crystal & system & functional & remark & reaction energy from the separated reactants to the adsorbed products [eV] \\
\hline
bare Cu(111) & reaction HfCp(NMe2)3 → C11H22HfN3* + H* (by C-H scission; HfCp(NMe2)3 = (cyclopentadienyl)tris(dimethylamido)hafnium) at a full inhibitor layer of butyl(dimethylamino)dimethylsilane (bound by SiMe2(nBu)(NMe2) → SiC8H20N* + ½ H2; 1.3 per nm²), 1.48 nm² cell & rev-vdW-DF2//r2SCAN+rVV10 & not checked against measurements; a product has no bond to the surface, and might desorb & 0.50 \\